| Crystal | Symmetry | Case | Theory | Remark | Result |
|---|---|---|---|---|---|
| Sb2Se2Te | R3m | Si-for-Te substitution (SiTe), 14.3% Si | PBE0 | doubtful | calculated largest energy gap near the Fermi level 0.720 eV; calculated highest occupied to lowest unoccupied eigenvalue gap 0.720 eV |
| RhPdAs | P-62m | - | GGA-PBEsol | - | mean density of states in a window of roughly ±0.2 eV centred on EF 0.280 states/eV per atom; arithmetic mean of the Voigt and Reuss shear moduli 60.46 GPa; VRH-averaged elastic modulus E 165.1 GPa; elastic tensor component C11 287.1 GPa; elastic tensor component C12 191.9 GPa; elastic tensor component C13 167.1 GPa |
| HfTi3C2Si2 | Pm | neutral Ti vacancy (VTi) (site 3 of 3), 32-atom cell | TM | - | mean density of states in a window of roughly ±0.4 eV centred on EF 0.439 states/eV per atom |
| TeP2O6F2 | P-3 | sheet, 2 layers | HSE06+D3 | - | ionization energy 8.20 eV |
| suredaite (PbSnS3) | - | Al-for-Sn substitution (AlSn), 1 in 8 | MACE-MPA-0 (machine-learned potential) | doubtful: it includes the strain energy of another functional's geometry | energy of substitution -1.09 eV |
| Ba2CdBi2(100) | Cmc21 | 10.0 Å film | HSE | - | conduction band minimum below the vacuum level 3.02 eV |
| Si2C | I-4m2 | As substituting for Si (next to 4 C), 1 in 20 | r²SCAN | - | energy of substitution 3.04 eV |
| Mg2RhSn | P63/mmc | Au substituting for Rh, 1 in 8 | r²SCAN | - | energy of substitution 0.28 eV |
| IrCo2NiGa4(10-10) | R-3m | 3.6 Å film | r²SCAN | - | net magnetic moment μ 0.48 μ_B/atom |
| LaYMg4Cd2 | P4/mmm | - | vdW-DF2 | - | V/N 25.4 A^3/atom |
| La4SbN2 | Cmcm | - | SevenNet-l3i5 (machine-learned potential) | - | arithmetic mean of the Voigt and Reuss shear moduli 23.16 GPa; VRH-averaged elastic modulus E 63.37 GPa; Poisson's ratio (Hill) 0.368 |
| MgZnGeO4 | Cm | - | GGA-PBEsol | - | V/N 11.9 A^3/atom |
| ZrCoSi(100) | P4/nmm | 13.0 Å film | v2-sregTM | - | work function φ 3.95 eV |
| Sr3MgIn | C2/c | Cd-for-In substitution (CdIn), 1 in 6 | HSE | - | mean density of states in a window of roughly ±0.4 eV centred on EF 0.624 states/eV per atom |
| ZnSnWO6 | P-31c | - | r²SCAN | - | formation energy -1.96 eV per atom |
| V3Rh2(101) | I4/mmm | 8.6 Å film | HSE | - | work function φ 4.30 eV |
| Nb7Ir6(10-11) | R-3m | 13.4 Å film | LDA | - | mean density of states in a window of roughly ±0.2 eV centred on EF 1.032 states/eV per atom |
| L10 NbIr | - | Ga-for-Nb substitution (GaNb), 1 in 16 | OFR2 | - | mean density of states in a window of roughly ±0.4 eV centred on EF 0.806 states/eV per atom |
| L12 VPt3 | - | Zr-for-Pt substitution (Zr_Pt), 1 in 24 | SevenNet-l3i5 (machine-learned potential) | - | energy of substitution -1.33 eV |
| NbW2(010) | Cmmm | 13.5 Å film | HISS | - | calculated bandgap energy 0.00 eV |
| PtNi3GeSi3 | R3 | Pd substituting for Pt, 1 in 4 | GGA-PBEsol | - | energy of substitution 0.00 eV |
| Ba6NO3F2 | C2/m | (010) surface, 11.7 Å film | GGA-PBEsol | - | mean density of states in a window of roughly ±0.2 eV centred on EF 0.301 states/eV per atom |
| BeZnS2 | I-42d | (110) surface, 3.6 Å film | r²SCAN | - | ionization energy 6.83 eV |
| Ba2LaRuO6 | R-3 | Se-for-Ru substitution (SeRu), 1 in 4 | TM | not the ground state | net spin magnetisation per cell 8 μ_B; highest spin magnetic moment among all atomic sites 1.819 μ_B |
| Na3HClF | C2/m | - | r²SCAN | - | electron effective mass m* 0.51 m0 |
| CaZnGe(11-20) | P63/mmc | 6.4 Å film | HSE | - | work function φ 4.08 eV |
| Hf4RhAu | P4/mmm | - | LAK | - | mean density of states in a window of roughly ±0.4 eV centred on EF 0.503 states/eV per atom |
| B3PAsSb | Cm | - | GGA-PBEsol | - | polycrystalline longitudinal sound velocity 7.606 km/s; vt (polycrystal) 4.838 km/s; Debye characteristic temperature from elastic data 654.5 K |
| zinc-blende InSb | F-43m | Gd substituting for In, 6.25% Gd | GGA-PBEsol | - | lattice parameter along the a axis 6.555 Å; ⟨d⟩ from the doped site to its 4 NNs 2.982 Å; ΔV_atom/V_atom 1.600 % |
| Pb2CdSeTe2(11-20) | P3m1 | 10.9 Å film | PET-MAD-S 1.6 (machine-learned potential) | - | surface formation energy 0.30 J m⁻² |
| Zr6FeAs2 | P-62m | - | PET-OMat-S (machine-learned potential) | - | V/N 19.4 A^3/atom |
| HgZn7S7Te | Pm | neutral Zn vacancy (VZn) (site 1 of 7), 32-atom cell | r²SCAN+D3(BJ) | doubtful: the moment doesn't fit the electron count, so bands are partly filled on this k-mesh | calculated largest energy gap near the Fermi level 1.452 eV; calculated highest occupied to lowest unoccupied eigenvalue gap 0.000 eV |